Simulation summary

the reactant complex of the gas-phase protolysis Rh(CH2CHCHCH2)Cp + CH3C(O)OH → Rh(CH2CHCHCH2)(CH3C(O)O) + CpH, singlet
functional: r2SCAN-D4//ωB97X-D3(BJ)
remark: not checked against measurements
relative enthalpy at 298 K (vs. separated reactants): -34.7 kJ mol⁻¹

amorphous indium gallium zinc oxide with an atomic ratio of In:Ga:Zn = 2:1:3, O atom (bonded to 1 In, 1 Ga and 2 Zn; 3.69 Å from the defect) at interstitial H (charge -1; as H on metal; nearest metals Zn at 1.6 Å, In at 1.9 Å, Zn at 2.4 Å, Zn at 2.5 Å and Ga at 2.9 Å)
functional: DFT-r2SCAN
remark: not checked against measurements; a learned potential made the glass; usually not the lowest form at this charge; without the cell's charged background, about 0.2 eV higher per unit of positive charge; with the core hole its sign may differ
ΔE_B(O 1s, initial state) with respect to the pristine-film O average: 0.49 eV
defect-induced initial-state shift in the O 1s binding energy of the same atom: -0.05 eV

hydroxylated m-HfO2(-111), OH_t = 2.3 nm⁻² and OH_br = 2.3 nm⁻² (t = terminal, br = bridging), reaction O-H* + (O)2Hf(NMe2)2* → (O)3Hf(NMe2)* + HNMe2 (later ligand exchange; following O-H* + Hf(NMe2)4 → O-Hf(NMe2)3* + HNMe2 and then O-H* + O-Hf(NMe2)3* → (O)2Hf(NMe2)2* + HNMe2; the grafted Hf is bonded to four O of the surface), 1.31 nm² slab cell
functional: HSE06-D3(BJ)//r2SCAN+rVV10
remark: r2SCAN+rVV10 missed its lab check on barriers; may be largely strain; the path ends above the lowest product, and the step's own rise may be far lower
energetic span δE, max(E_j − E_i) with state j after state i, desorption included: 1.99 eV

amorphous InZnO_x (In/Zn = 1/2), O atom (bonded to 2 In and 2 Zn; 3.85 Å from the defect) at interstitial H (charge -1; as a hydroxyl; nearest metals Zn at 2.3 Å, Zn at 2.4 Å, In at 2.8 Å, Zn at 3.0 Å and In at 3.0 Å)
functional: HSE06 on r2SCAN geometries
remark: such values missed their lab check; a learned potential made the glass; it may ionize in a larger cell; metals trap two of the electrons, and in HSE06 such forms are almost never as stable as charge +1
¹⁷O C_Q: 3.39 MHz

m-HfO2 (-111) slab in vacuum (P21/c, 6 cation layers), with 2 H2O taken up on each face, doped with 1 Si for Hf per 44 Å² cell, dopants in the outermost cation layer
functional: r2SCAN+rVV10
remark: not checked against measurements; includes a lasting rearrangement of the host
ΔE_sol (reactant α-cristobalite, product m-HfO2): 0.821 eV per Si

Ni(111) with an adatom, reaction NiCl2(CO)* → NiCl2(CO)(g) at the added Ni atom (originally bonded to 3 Ni), lateral cell area of 1.30 nm²
functional: r2SCAN+rVV10
remark: not checked against measurements; a state may be metastable; another spin state is close in energy
desorption energy of the etching product: 4.33 eV

tetragonal Ta4N3 (I4/mmm, #139), palladium substitutional on tantalum, defect rock-salt structure with ordered vacancies, lowest of the crystallographically distinct sites
functional: optB86b-vdW on r2SCAN geometries
remark: not checked against measurements
dissolution energy of Pd with elemental bulk Pd and Ta as reference states: 1.90 eV

O on N's site with added H near the interface of Al2SiO5 on GaN(0001), 4.1 Å from the Al2SiO5/Ga-face GaN(0001) interface (interface 1), on the GaN side
functional: HISS
remark: one site in one model; its depth differs with its charge; the same calculation in HSE06 missed its lab check
E_t − E_v (+2/0), GaN: 2.91 eV

the aqueous cleavage of the Si-O bond of Si(CF3)(OH)2-OSiH3 (a cluster model of a low-k film or a silane's monolayer) by HF2⁻, 3 further explicit waters, etchant at 1 mol/L, associative path
functional: LC-ωPBE-D3(BJ)/SMD//B3LYP-D4
remark: this method missed its lab check
ΔG of the reactant complex vs. separated reactants (25 °C): 8.4 kJ mol⁻¹
relative Gibbs energy of TS1 (Si-F formation, 25 °C, separated reactants taken as zero): 24.8 kJ mol⁻¹
G_rel of the 1st intermediate (adduct, T = 25 °C, referenced to separated reactants): -7.9 kJ mol⁻¹
G(INT2, adduct) − G(separated reactants) at 25 °C: 20.8 kJ mol⁻¹
Gibbs energy ΔG of the Si–O bond-breaking transition state TS3 at 25 °C referenced to infinitely separated reactants: 25.6 kJ mol⁻¹
G(product complex) − G(separated reactants) at 25 °C: -13.8 kJ mol⁻¹

wurtzite-type AlN with beryllium substituted on 12.5% and titanium on 12.5% of the cation sites, fully relaxed, one Al36Be6Ti6N48 SQS, uniform switching through the layered hexagonal (P6_3/mmc) structure
functional: HSE06 on r2SCAN+rVV10 geometries
calculated energy gap (at the transition state): 2.09 eV

gaseous N2F2, name: difluorodiazene
functional: binary-encounter-Bethe (BEB) theory on G0W0 levels//ωB97X-D3(BJ)
remark: not checked against measurements
peak position of the electron-impact ionization cross section: 112 eV

amorphous InZnO_x (In/Zn = 5/1), In atom (bonded to 6 O; 2.16 Å from the defect) at an O vacancy with one H 4.1 Å away (charge +1; as H on metal; the missing O was bonded to 4 In; the metals nearest to the vacant site are In at 2.2 Å, In at 2.3 Å, In at 2.5 Å, In at 2.7 Å and Zn at 2.9 Å)
functional: DFT-r2SCAN
remark: not checked against measurements; a learned potential made the glass; without the cell's charged background, about 0.2 eV higher per unit of positive charge; with the core hole its sign may differ
ΔE_B(In 1s, initial state) with respect to the pristine-film In average: 0.17 eV
defect-induced initial-state shift in the In 1s binding energy of the same atom: 0.33 eV

the reaction MoCl4* + Si* → MoCl3* + SiCl* on Mo(321) precovered with 5.4 Si per nm², 1.11 nm² cell
functional: harmonic transition-state theory on rev-vdW-DF2
remark: this method missed its lab check on clean surfaces' barriers; it may split as it lands; may be too fast, as any rise to the separated fragments isn't counted
log10 k_fwd (s⁻¹ per site, unit coverages) at 200 °C: 8.6
log10 k_fwd (s⁻¹ per site, unit coverages) at 300 °C: 9.3
log10 k_fwd (s⁻¹ per site, unit coverages) at 400 °C: 9.8

amorphous indium gallium zinc oxide with an atomic ratio of In:Ga:Zn = 3:2:1, Ga atom (bonded to 4 O; 3.42 Å from the defect) at an O vacancy holding one H (charge +1; as H on metal; the missing O was bonded to 1 In, 2 Ga and 1 Zn; nearest metals Ga at 1.8 Å, In at 2.0 Å, Ga at 2.6 Å, Zn at 3.1 Å and Ga at 3.2 Å)
functional: DFT-r2SCAN
remark: such values missed their lab check; a learned potential made the glass; the sign means little, as η is near 1
⁷¹Ga quadrupole coupling constant (C_Q): 10.5 MHz
EFG asymmetry parameter η: 1

hydroxylated wurtzite ZnO(0001) (5.6 bridging OH/nm²), surface Zn atom (bonded to 4 O; 1.3 Å below the adsorbate-free surface's top heavy atom; one of 2 alike) beside the adsorbed product of the step O-H* + InCp → O-In* + CpH, coverage = 0.92/nm2
functional: HSE06 ΔSCF on r2SCAN+rVV10 geometries
remark: its lab check passed, but had no case like this; the slab has an unscreened polarization field; the slab's own field lowers the top's lines by roughly 0.2 eV against the substrate's; the product may have lower forms
Zn 2p3/2 CLS relative to the substrate component: 0.40 eV

Co substituting for Ni at the Σ5 (210)[001] symmetric tilt grain boundary in fluorite NiSi2, substituting on the most open Ni site, one solute atom per 1.30 nm²
functional: DFT-r2SCAN
remark: not checked against measurements
segregation energy E_seg (zero: solute substituting in bulk NiSi2, negative: bound): 0.46 eV

gas-phase insertion NbH3Cp2 + SiF2 → NbH2(SiHF2)Cp2
functional: ωB97X-D3(BJ)
Hirshfeld partial charge on Nb in the reaction product: 0.39 e
Hirshfeld partial charge on Si in the reaction product: 0.26 e

orthorhombic zirconium disilicide (Cmcm, #63), diffusion of interstitial gallium, with b the longest axis and c the shortest
functional: PBEsol on r2SCAN geometries
remark: not checked against measurements
E_m along [100]: 0.97 eV
migration barrier within the (010) plane: 1.00 eV
upper bound on the migration barrier for three-dimensional diffusion: 3.74 eV
solution energy at the highest saddle point, relative to bulk Ga: 3.79 eV

Cl on O's site in amorphous InGaZnO4, at an O site originally bonded to Ga at 1.82 Å, Zn at 2.01 Å, In at 2.11 Å
functional: DD-PBE0
remark: a learned potential made the glass; not checked against measurements; one site in one model
Fermi level, counted upwards from the conduction band minimum, at which the ion takes two electrons and parts into a neutral O vacancy and a distant ion (charge +1): -0.02 eV

amorphous indium gallium zinc oxide with an atomic ratio of In:Ga:Zn = 1:1:4, O atom (neighbours Ga at 1.82 Å (which has 4 O), Zn at 1.90 Å (3 O), Zn at 1.95 Å (4 O); 3.13 Å from the defect) at an O vacancy (charge 0; the missing O was bonded to 3 Zn; nearest metals Zn at 1.6 Å, Zn at 1.7 Å, Zn at 2.1 Å, Zn at 3.0 Å and Zn at 3.0 Å), smeared by 1 eV, energy axis anchored to the peak position measured for ZnO
functional: r2SCAN with half a core hole
remark: such values missed their lab check; a learned potential made the glass
oxygen K-edge XAS onset (0.25 Mb cross-section threshold): 531.46 eV
absorption-weighted mean photon energy ⟨E⟩ at the O K edge from 528 to 548 eV: 538.94 eV
photon energy of the 1st of 3 absorption maxima at the oxygen K edge: 536.8 eV
O K-edge absorption peak energy (2nd of 3 peaks): 539.5 eV
O K-edge photoabsorption peak location (no. 3 of 3): 542.3 eV

a-Al2O3/β-Ga2O3(-201), Ga atom (bonded to 4 O at 1.82 to 1.89 Å; 3.3 Å from the defect's centre; 0.5 Å into the amorphous Al2O3 from the interface) at an O vacancy with added 2 H (charge +4; 2.5 Å into the β-Ga2O3 from the interface) in a stack
functional: PBEsol ΔSCF on HSE06 geometries
remark: atoms' shifts narrowly missed their lab check; one small model of the interface; the glass has partly ordered; includes a wider rearrangement of the stack; atoms move off their sites; the passivant doesn't stay bonded at the defect; includes this model's interface dipole
ΔBE of the Ga 2p level relative to the mean β-Ga2O3 line without the defect: 1.29 eV
initial-state part of the Ga 2p shift (relative to the mean line inside the β-Ga2O3 without the defect): 1.35 eV
final-state (screening) part of the Ga 2p shift (relative to the mean line inside the β-Ga2O3 without the defect): -0.06 eV

hexagonal La2O3 (P-3m1), Al on La's site next to Hf on La's site, charge +1, atom: Hf with 6 O at 2.10 to 2.19 Å, part of the defect
functional: HSE06 ΔSCF on r2SCAN geometries
remark: such values missed their lab check, which had only other elements; the frozen core may make Hf's shifts 10 to 20% too large
Hf 4f core-level binding energy shift relative to substitutional Hf on the La site in charge state +1: 0.03 eV

adsorbate-free GaN(10-10), ordered monolayer of the thiol C12H23F3S (R-SH → RS* + H*, R = 12,12,12-trifluorododecyl, H* on a surface anion), 3.04 molecules per square nanometre, with 1 in the computational cell
functional: r2SCAN+rVV10 on rev-vdW-DF2 geometries
remark: not checked against measurements
monolayer formation energy per molecule from the uncoated substrate and the vapor (negative values favorable): -3.94 eV

transition state for the gas-phase protolysis reaction MoO2F2 + H2O2 → MoO2(OOH)F + HF, reaction path with spin multiplicity 1
functional: ωB97X-D3(BJ)
imaginary frequency magnitude: 561 cm-1
Hirshfeld group charge Q of the atoms originating from the first reactant: -0.10 e